First-principles data

Calculations on ScWO4 [Pmc21] with r2SCAN+U yield a mass per unit volume of 6.25 g/cm^3 and a decomposition energy (negative if stable) of 84 meV/atom.
Calculations on KVN2 [I-42d] with r²SCAN yield a mass per unit volume of 3.08 g/cm^3, a decomposition energy (negative if stable) of -204 meV/atom and a cohesive energy Ec of 4.72 eV atom⁻¹.
With GGA-PBE, we obtain for Fe2Hf5O12 [P-1] a mass per unit volume of 8.76 g/cm^3, a decomposition energy (negative if stable) of 128 meV/atom, a cohesive energy Ec of 7.02 eV atom⁻¹ and a D(EF) of 0.54 per eV per atom.
Calculations on TeCl [C2/m] with r2SCAN+D4 yield a mass per unit volume of 4.51 g/cm^3 and a decomposition energy (negative if stable) of 31 meV/atom.
With GGA-PBE, we obtain for Sc2NiSi [Amm2] a mass per unit volume of 4.17 g/cm^3, a decomposition energy (negative if stable) of 48 meV/atom, a cohesive energy Ec of 5.07 eV atom⁻¹ and a D(EF) of 0.60 per eV per atom.
Calculations on CaZnF4 [I4_1/a] with r²SCAN yield a mass per unit volume of 3.97 g/cm^3, a decomposition energy (negative if stable) of 13 meV/atom and a cohesive energy Ec of 4.56 eV atom⁻¹.
Calculations on CaAuAs [P6_3/mmc] with GGA-PBE yield a mass per unit volume of 7.53 g/cm^3, a decomposition energy (negative if stable) of -117 meV/atom, a cohesive energy Ec of 3.52 eV atom⁻¹ and a D(EF) of 0.04 per eV per atom.
With GGA-PBE, we obtain for Li2Be5H12 [I-4] a mass per unit volume of 0.72 g/cm^3, a decomposition energy (negative if stable) of 28 meV/atom and a cohesive energy Ec of 2.70 eV atom⁻¹.